Calculated properties

formula & system & method & remark & result \\
\hline
gaseous AsMe2(SiMe3) & name: dimethyl(trimethylsilyl)arsine & ωB97X-D3(BJ) & - & central atom–ligand distance d(As–C) 1.967 Å; distance between As and Si 2.344 Å; C-As-C bond angle 98 deg; angle C-As-Si 97 deg \\
gaseous AsMe2(NiPr2)⁺ & doublet, cation of: (diisopropylamino)dimethylarsine & ωB97X-D3(BJ) & the ion is at best metastable & central atom–ligand distance d(As–C) 1.936 Å; distance between As and N 1.824 Å; C-As-C bond angle 101 deg; smallest ∠(C–As–N) 103 deg; largest carbon–arsenic–nitrogen bond angle 107 deg \\